monoclinic Br2F4ReTl2 (C2/m) by r2SCAN+rVV10 => b-axis hole effective mass 12 m0
orthorhombic Cl12NiRb4Sb (Cmmm) by r2SCAN+U+rVV10 => b-axis hole effective mass 2.3 m0, a-axis hole effective mass 4.9 m0, hole mass parallel to the c-axis 9.9 m0
TlGaTeO6 (P-31c) by DFT-r2SCAN => m* of holes parallel to the (001) plane 12 m0, hole mass parallel to the c-axis 3.2 m0
Ca5Al2Sb6 (Pbam) by r2SCAN+rVV10 => hole mass parallel to the c-axis 0.17 m0, b-axis hole effective mass 1.2 m0, a-axis hole effective mass 5.9 m0
monoclinic H3KSn (P21/m) by DFT-r2SCAN => effective mass of holes at an angle of 7° to [10−1] 0.77 m0, effective mass of holes at an angle of 15° to [101] 1.4 m0, b-axis hole effective mass 1.6 m0
Sb4O5Cl2 (P21/c) by r2SCAN+rVV10 => effective mass of holes at 8° to the bc-plane normal 0.50 m0, b-axis hole effective mass 0.59 m0, hole mass 8° off the c-axis 0.81 m0
triclinic CuC10N4H4S4Cl2 (P-1) by r2SCAN+rVV10 => hole effective mass m_h* at 3° from [100] 3.5 m0, hole effective mass at 2° from the b axis 24 m0
monoclinic Br8MnPb2Sn (P2/m) by r2SCAN+U+rVV10 => b-axis hole effective mass 0.61 m0, m_h* (16° from c*) 1.1 m0, hole effective mass m_h* at 16° from [100] 3.7 m0